## hexagonal W₂GaC (P6₃/mmc, No. 194)
PBEsol results
near-Fermi-level density of states (DOS, window half-width ≈ 0.2 eV): 0.530 states/eV per atom

## cubic CmPt₂ (Fd3̄m, No. 227), +1% uniaxial strain along [111]
HSE06 results
near-Fermi-level density of states (DOS, window half-width ≈ 0.2 eV): 0.314 states/eV per atom
spin polarisation near the Fermi level: 28.08 %
highest spin magnetic moment among all atomic sites: 6.933 μB

## SrPd2AsP3 (Imm2), -1.6% biaxial strain in the (010) plane
mBEEF results
near-Fermi-level density of states (DOS, window half-width ≈ 0.2 eV): 0.168 states/eV per atom
strain energy: 6.280 meV per atom
average in-plane stress (tensile positive): -3.254 GPa

## tetragonal In₂AlTe₄ (I4̄, No. 82)
MS-B86bl results
near-Fermi-level density of states (DOS, window half-width ≈ 0.2 eV): 0.344 states/eV per atom